DFT results

1. wurtzite-derived Mg2SbN3(1 1 0) slab (Cmc2_1, No. 36), 5.1 Å film: GGA-PBEsol EA 4.4 eV
2. InGaSSe2 (R3m, No. 160), freestanding sheet, 1 layer: HSE06+D3(BJ) (remark: doubtful) EA 3.8 eV
3. InAl4N5(1 0 0) slab (I-4, No. 82), 10.6 Å film: PBEsol+D3 EA 5.0 eV
4. Na2CrO4(1 0 0) slab (I-42m, No. 121), 5.5 Å film: r²SCAN+rVV10 EA 3.2 eV
5. Rb2HfCl6, (10-11) film, about 12 Å thick ({111} on the underlying cubic axes): r²SCAN EA 2.5 eV
6. CdI2, neutral Cd vacancy in a sheet, 36-atom cell: HSE12 (remark: doubtful: the run may have ended in a false, metastable or unconverged electronic or spin state) EA 6.0 eV
7. AgCd2GaSe4(1 0 0) slab (I-42m, No. 121), 9.0 Å film: GGA-PBEsol EA 4.7 eV
8. Zr3Se4Te2 (C2/m, No. 12), freestanding sheet, 2 layers: MS1 EA 5.0 eV